Crystal  Space group  Theory  Result
Y2Pd3CuSn4  P-4m2  DFT (r2SCAN)  volume 21.3 A^3/atom
Mg4CuZn  I422  DFT (r2SCAN)  plasma frequency ω_p 6.66 eV; rms Fermi velocity ⟨v_F²⟩^(1/2) 10.2 ×10⁵ m/s; interconnect figure of merit ρλ 12.0 ×10⁻¹⁶ Ω m²; ħω_p,min 6.39 eV; largest principal value of ω_p 6.80 eV; resistivity × MFP along the best axis 11.5 ×10⁻¹⁶ Ω m²